First-principles data

Calculations on intact adsorbed MoCl5 on a-SiO$_{2}$ functionalized with OH at 4.1 groups/nm² (adsorbate coverage of 0.69 per nm²) with r2SCAN on r2SCAN+rVV10 geometries (remark: one small patch, and a learned potential made the glass; the surface is metastable, as it has a lower form) yield a shift of the vacuum level by the adsorbate (relative to the adsorbate-free surface) of 0.15 eV.
With r2SCAN on r2SCAN+rVV10 geometries, we obtain for intact adsorbed SiMe3Cl on clean GaN(10-10) surface (adsorbate coverage of 1.01 per nm²) (remark: at best metastable, as a reacted form is lower) a shift of the vacuum level by the adsorbate (relative to the adsorbate-free surface) of -1.10 eV.
Calculations on intact adsorbed MoOCl4 on (001)-oriented anatase TiO$_{2}$ after surface hydroxylation (4.7 × 10¹⁴ terminal OH groups/cm²) (adsorbate coverage of 0.78 per nm²) with r2SCAN on r2SCAN+rVV10 geometries (remark: the real surface's full reconstruction is left out) yield a shift of the vacuum level by the adsorbate (relative to the adsorbate-free surface) of 0.32 eV.
Calculations on reacted SiH2Cl2 (split into ClH2Si (on Cu and O) and Cl (on Cu)) on bare Cu2O(111) (coverage 0.81 per nm²) with r2SCAN on r2SCAN+rVV10 geometries (remark: another termination may be more stable; the surface is metastable, as it has a lower form; includes a rearrangement of the slab; other products may be lower) yield a shift of the vacuum level by the adsorbate (relative to the adsorbate-free surface) of -0.12 eV.
Calculations on intact adsorbed HNMe2 on amorphous HfO$_{2}$ with 6.7 F atoms/nm² (adsorbate coverage of 0.84 per nm²) with r2SCAN on r2SCAN+rVV10 geometries (remark: one small patch, and a learned potential made the glass; the surface is metastable, as it has a lower form; a bond of the surface opens) yield a shift of the vacuum level by the adsorbate (relative to the adsorbate-free surface) of -0.71 eV.
With r2SCAN on r2SCAN+rVV10 geometries, we obtain for the adsorbed product of the step N-H* + SiH3(NSi2H6) → N-SiH2(NSi2H6)* + H2 on (0001) surface of β-Si$_{3}$N$_{4}$ with NH$_{2}$ and NH coverages of 6.0 and 6.0 nm⁻² (adsorbate coverage of 0.67 per nm²) (remark: the product may have lower forms) a shift of the vacuum level by the adsorbate (relative to the adsorbate-free surface) of 0.36 eV.
Calculations on the adsorbed product of the step O-InMe2* + H2O2 → O-InMe(OMe)* + H2O (earlier: InMe3 binds at O-H and loses Me as CH4) on (111) facet of In$_{2}$O$_{3}$ in the bixbyite structure, hydroxylated to 3.4 bridging OH per nm² (adsorbate coverage of 0.56 per nm²) with r2SCAN on r2SCAN+rVV10 geometries (remark: the product may have lower forms) yield a shift of the vacuum level by the adsorbate (relative to the adsorbate-free surface) of 0.23 eV.
With r2SCAN on r2SCAN+rVV10 geometries, we obtain for intact adsorbed HNMe2 on bare, unpassivated amorphous Al$_{2}$O$_{3}$ (adsorbate coverage of 0.90 per nm²) (remark: one small patch, and a learned potential made the glass) a shift of the vacuum level by the adsorbate (relative to the adsorbate-free surface) of -1.35 eV.
With r2SCAN on r2SCAN+rVV10 geometries, we obtain for the adsorbed product of the step O-H* + SiH2(NEt2)2 → O-SiH2(NEt2)* + HNEt2 on hydroxylated wurtzite ZnO(10-10) (OH_t 3.0 nm⁻², OH_br 3.0 nm⁻², H$_{2}$O 3.0 nm⁻²) (adsorbate coverage of 0.75 per nm²) (remark: the product may have lower forms) a shift of the vacuum level by the adsorbate (relative to the adsorbate-free surface) of 0.10 eV.
With r2SCAN on r2SCAN+rVV10 geometries, we obtain for reacted EtSH (split into C2H5S (on Y) and H (on O)) on (111) facet of Y$_{2}$O$_{3}$ in the bixbyite structure, hydroxylated to 3.1 bridging OH per nm² (adsorbate coverage of 0.52 per nm²) (remark: other products may be lower) a shift of the vacuum level by the adsorbate (relative to the adsorbate-free surface) of 0.16 eV.
Calculations on reacted O3 (split into O2 (on Si) and H2NO (with NH2 from the slab, with no bond to the surface)) on amorphous Si$_{2}$N$_{2}$O surface bearing 1.7 NH$_{2}$, 3.4 OH and 3.4 NH nm⁻² (adsorbate coverage of 0.85 per nm²) with r2SCAN on r2SCAN+rVV10 geometries (remark: one small patch, and a learned potential made the glass; the surface is metastable, as it has a lower form; other products may be lower) yield a shift of the vacuum level by the adsorbate (relative to the adsorbate-free surface) of 0.34 eV.
With r2SCAN on r2SCAN+rVV10 geometries, we obtain for intact adsorbed MoO2Cl2 on clean diamond(100)-(2×1) surface with symmetric dimers (adsorbate coverage of 0.99 per nm²) (remark: partly dissociated, with a bond stretched by over 18%) a shift of the vacuum level by the adsorbate (relative to the adsorbate-free surface) of 0.27 eV.
Calculations on intact adsorbed AlMe2Cl on AlN(10-10) with one NH$_{2}$ on each surface Al atom and one H on each surface N atom (adsorbate coverage of 1.08 per nm²) with r2SCAN on r2SCAN+rVV10 geometries yield a shift of the vacuum level by the adsorbate (relative to the adsorbate-free surface) of 1.01 eV.
With r2SCAN on r2SCAN+rVV10 geometries, we obtain for reacted Si2Cl6 (split into Cl5Si2 (on As) and Cl (on Ga)) on clean In$_{0.5}$Ga$_{0.5}$As(110) surface (adsorbate coverage of 0.69 per nm²) (remark: the alloy is an ordered stand-in; other products may be lower) a shift of the vacuum level by the adsorbate (relative to the adsorbate-free surface) of 0.13 eV.
With r2SCAN on r2SCAN+rVV10 geometries, we obtain for intact adsorbed MoOCl4 on bare Ge(100), with buckled dimers (p(2×2)) (coverage 0.78 per nm²) (remark: at best metastable, as a reacted form is lower) a shift of the vacuum level by the adsorbate (relative to the adsorbate-free surface) of 0.40 eV.
With r2SCAN on r2SCAN+rVV10 geometries, we obtain for reacted F2 (split into F (on Si) and HF (with H from the slab, with no bond to the surface)) on 4H-SiC(0001), with one H on each top Si atom (coverage 1.02 per nm²) (remark: other products may be lower) a shift of the vacuum level by the adsorbate (relative to the adsorbate-free surface) of 0.73 eV.